According to PBEsol+U, ScInCrF6(100) surface (C2, no. 5) (t_film = 8.7 Å) has a largest spin moment on one atom of 3.793 μB.
At the DFT-PBEsol level, PtSnTe (Pca21) shows a density of states within about 0.4 eV of the Fermi level of 0.157 states/eV per atom, a shear modulus (Hill average) of 56.13 GPa, a Young's modulus (Hill average) of 144.3 GPa, a Poisson's ratio (Hill average) of 0.286, a longitudinal speed of sound in a polycrystal of 4.180 km/s and a transverse speed of sound in a polycrystal of 2.290 km/s.
At the DFT-PBEsol level, Sn2Ge3SeTe4 (R3m) shows a shear modulus (Hill average) of 28.98 GPa, a Young's modulus (Hill average) of 71.07 GPa, an elastic constant C11 of 96.70 GPa, an elastic constant C12 of 19.71 GPa and an elastic constant C13 of 28.20 GPa.
At the HSEsol level, Ni7Cu3(100) surface (C2/m, no. 12) (t_film = 12.3 Å) shows a density of states within about 0.2 eV of the Fermi level of 0.215 states/eV per atom, a spin polarisation near the Fermi level of 16.93 % and a largest spin moment on one atom of 0.899 μB.
At the rVV10 level, W2Mo3S5Se5 (Cm, no. 8) shows a hole mass (harmonic mean over directions) of 0.841 m_e.
At the DFT-PBEsol level, RhNi3(100) surface (Pmmn, no. 59) (t_film = 8.2 Å) shows a calculated band gap of 0.0 eV.
At the PET-OMat-S (machine-learned potential) level, the neutral point defect W_Mo (next to 12 Al) in WMo3Cu2Al10 (Cmmm, no. 65) (relative to the pure elements, supercell of 32 atoms) shows a defect formation energy of 0.6 eV.
At the hybrid DFT (HSE06) level, La5Cu4Zn(110) surface (P4/mmm, no. 123) (t_film = 5.1 Å) shows a work function of 2.6 eV.
At the DFT (r2SCAN) level, Ni2AuIn(10-10) surface (P6mm, no. 183) (t_film = 14.6 Å) shows a density of states within about 0.2 eV of the Fermi level of 0.662 states/eV per atom.
At the PET-OMat-S+D3(BJ) (machine-learned potential) level, the (100) surface of K3VO4 (I-42m) (11.1 Å film) shows a surface energy of 0.4 J/m².
According to DFT-PBEsol, Pb4CdSTe4 (R-3m, no. 166) has an elastic constant C13 of 39.17 GPa, an elastic constant C33 of 67.72 GPa, an elastic constant C44 of 27.37 GPa, a Poisson's ratio (Hill average) of 0.315, a longitudinal speed of sound in a polycrystal of 3.094 km/s and a transverse speed of sound in a polycrystal of 1.609 km/s.
At the BEEF-vdW level, Ni3Cu2Al(0001) surface (P-3m1, no. 164) (t_film = 6.2 Å) shows a work function of 5.1 eV.